Q: What does HSE06 at r²SCAN's lattice give for a B substitutional on Si next to a P substitutional on Si (BSi–PSi) in beta-trisilicon tetranitride (C1-symmetric defect with net charge 0)?
A: The mean P–N distance (defect P to 4 N neighbours) is 1.665 angstrom and the mean B–N distance (defect B to 3 N neighbours) is 1.589 angstrom.